With PET-OMat-S (machine-learned potential), we obtain for URhIn(10-10) surface (No. 189) (6.2 Å slab) a surface energy of 1.3 J/m².
With DFT-PBEsol, we obtain for TaWMo2(010) surface (No. 71) (9.0 Å slab) a surface energy of 3.2 J/m².
Calculations on Mo2Ru3Ni(11-20) surface (No. 156) (4.1 Å slab) with r2SCAN+rVV10 yield a surface energy of 3.1 J/m².
Calculations on Pd2AuBi4(10-11) surface (No. 166) (11.8 Å slab) with DFT (LDA) (remark: doubtful: it includes the strain energy of another functional's geometry) yield a surface energy of 0.8 J/m².
Calculations on VSn2(0001) surface (No. 181) (4.9 Å slab) with PET-OMat-S (machine-learned potential) yield a surface energy of 0.7 J/m².
With r2SCAN+rVV10, we obtain for the (001) surface of MgScNi (Cmcm) (7.5 Å film) a surface energy of 1.5 J/m².
With DFT-PBEsol, we obtain for Zr3N2(100) surface (No. 71) (9.8 Å slab) a surface energy of 2.8 J/m².
Calculations on CaMg2Zn9(100) surface (No. 12) (4.2 Å slab) with optB88-vdW (remark: doubtful: it includes the strain energy of another functional's geometry) yield a surface energy of 1.4 J/m².
Calculations on chalcopyrite CdSnSb2(110) surface (9.2 Å slab) with SCAN+rVV10 (remark: doubtful: it includes the strain energy of another functional's geometry) yield a surface energy of 0.5 J/m².
Calculations on Pd7SnP2(110) surface (No. 69) (4.0 Å slab) with DFT (r2SCAN) yield a surface energy of 1.2 J/m².
With DFT (LDA), we obtain for HgGaSbTe(11-20) surface (No. 160) (11.1 Å slab) (remark: doubtful: it includes the strain energy of another functional's geometry) a surface energy of 0.4 J/m².
Calculations on Zr2ZnSi(010) surface (No. 38) (5.7 Å slab) with vdW-DF3-opt2 (remark: doubtful: it includes the strain energy of another functional's geometry) yield a surface energy of 2.3 J/m².
With DFT-PBEsol, we obtain for La3W2N6(101) surface (No. 139) (11.7 Å slab) a surface energy of 1.4 J/m².
Calculations on FeRhAl2(110) surface (No. 123) (4.1 Å slab) with MACE-MPA-0 (machine-learned potential) yield a surface energy of 1.8 J/m².
With PBEsol+SOC, we obtain for Fe2Co3Pt4(001) surface (No. 12) (7.5 Å slab) a surface energy of 2.7 J/m².
Calculations on SrAu2Zn2(100) surface (No. 139) (6.3 Å slab) with hybrid DFT (HSE06) (remark: doubtful: it includes the strain energy of another functional's geometry) yield a surface energy of 0.8 J/m².
Calculations on Fe5Pt5Pd2(100) surface (No. 12) (12.1 Å slab) with MS1 (remark: doubtful: it includes the strain energy of another functional's geometry) yield a surface energy of 2.2 J/m².
Calculations on Pb4CdS5(100) surface (No. 71) (8.2 Å slab) with rev-vdW-DF2 (remark: doubtful: it includes the strain energy of another functional's geometry) yield a surface energy of 0.5 J/m².
With DFT (r2SCAN), we obtain for RaAs2O6(10-11) surface (No. 162) (13.9 Å slab) a surface energy of 0.5 J/m².
With BEEF-vdW, we obtain for Au6In2Sn(100) surface (No. 12) (8.7 Å slab) (remark: doubtful: it includes the strain energy of another functional's geometry) a surface energy of 0.6 J/m².
Calculations on BeZnS2(010) surface (No. 31) (7.2 Å slab) with DFT (LDA) (remark: doubtful: it includes the strain energy of another functional's geometry) yield a surface energy of 0.8 J/m².
Calculations on CaGaAl2(001) surface (No. 62) (16.9 Å slab) with hybrid DFT (HSE06) (remark: doubtful: it includes the strain energy of another functional's geometry) yield a surface energy of 0.9 J/m².
Calculations on the (010) surface of BaCuBiSe3 (P21/m) (8.3 Å film) with AM05 (remark: doubtful: it includes the strain energy of another functional's geometry) yield a surface energy of 0.5 J/m².
With DFT (r2SCAN), we obtain for double perovskite Ca2CrSbO6(010) surface (11.0 Å slab) a surface energy of 1.6 J/m².
Calculations on Ta4NbW5(110) surface (No. 123) (9.1 Å slab) with PET-MAD-S 1.6 (machine-learned potential) yield a surface energy of 3.0 J/m².
With DFT-PBEsol, we obtain for the (10-10) surface of Ti3MoAl2 (P-3m1) (15.4 Å film) a surface energy of 2.4 J/m².
With DFT (LDA), we obtain for the (101) surface of Ag4Sn (I4/m) (10.6 Å film) (remark: doubtful: it includes the strain energy of another functional's geometry) a surface energy of 1.1 J/m².
Calculations on the (010) surface of Ca2O2Cl3 (C2/m) (8.0 Å film) with hybrid DFT (HSE06) (remark: doubtful: it includes the strain energy of another functional's geometry) yield a surface energy of 0.3 J/m².
With PET-MAD-S 1.6 (machine-learned potential), we obtain for ScIrSn(10-10) surface (No. 189) (13.0 Å slab) a surface energy of 1.7 J/m².
With DFT (r2SCAN), we obtain for In2Ga2PSb3(11-20) surface (No. 156) (4.3 Å slab) a surface energy of 0.4 J/m².
With hybrid DFT (HSE06), we obtain for Sc5SiTe4(100) surface (No. 87) (18.2 Å slab) (remark: doubtful: it includes the strain energy of another functional's geometry) a surface energy of 0.8 J/m².
Calculations on Ga2AlNP2(100) surface (No. 119) (7.3 Å slab) with DFT (r2SCAN) yield a surface energy of 0.9 J/m².